Computed values

With r2SCAN, we obtain for an H atom (of a hydroxyl; nearest O at 0.979 and 1.95 Å; its O has Ga at 1.82 Å (which has 4 O), In at 2.20 Å (4 O)) at interstitial H (charge -1; as a hydroxyl; nearest metals Ga at 2.4 Å, In at 2.8 Å, In at 3.0 Å, In at 3.2 Å and Ga at 3.2 Å) in amorphous indium gallium zinc oxide with an atomic ratio of In:Ga:Zn = 3:2:1 (remark: such values missed their lab check, which had only other elements; a learned potential made the glass; it may ionize in a larger cell; metals trap two of the electrons, and in HSE06 such forms are almost never as stable as charge +1; includes a lasting rearrangement of the glass) a ²H QCC (C_Q) of 0.253 MHz and an electric-field-gradient (EFG) asymmetry η of 0.06.